{"compound": "initially clean α-Al2O3(0001) surface with 5.1 O atoms per nm² each replaced by 2 Br", "system": "reaction O(surface) + 2 HBr(g) → 2 Br(surface) + H2O(g), cell area 1.37 nm²", "method": "r2SCAN+rVV10", "remark": "not checked against measurements; a rebuilt layer, which a real surface needn't reach", "mean energy change of the reaction on going from zero to this coverage [eV]": -0.75, "ΔE_r averaged over the coverage interval starting at 2.9 nm⁻² and ending at this coverage [eV]": 0.35}
{"compound": "clean RuAl(110)", "system": "W atom (bonded to 6 C, and to 2 Al of the surface) of intact adsorbed W(CO)6, θ = 1.00 nm⁻²", "method": "RPBE ΔSCF on r2SCAN+rVV10 geometries", "remark": "its lab check passed, but had no case like this; its calibration, in a metal, may not carry over; at best metastable, as a reacted form is lower; less sure for a transition metal in a compound", "BE(W 4f7/2) relative to the Fermi edge with single-line experimental calibration [eV]": 31.19}
{"compound": "electron-impact fragmentation of RuO2I2 gas into the cation RuOI2⁺ and the atomic anion O⁻", "method": "ωB97M-V//ωB97X-D3(BJ)", "remark": "not checked against measurements", "thermodynamic threshold energy at 0 K [eV]": 11.40}
{"compound": "the reaction SiBr* → Br* + Si* on Si-terminated NbSi2(10-12)", "method": "harmonic transition-state theory on r2SCAN+rVV10//rev-vdW-DF2", "remark": "the same calculation in rev-vdW-DF2 missed its lab check on barriers; no saddle, as the path falls straight to the products", "log10(k_1/s⁻¹), forward step, T = 200 °C": 4.9, "log10(k_1/s⁻¹), forward step, T = 300 °C": 6.3, "log10(k_1/s⁻¹), forward step, T = 400 °C": 7.2, "log10 k_b (s⁻¹ per site, unit coverages) at 300 °C": 5.0}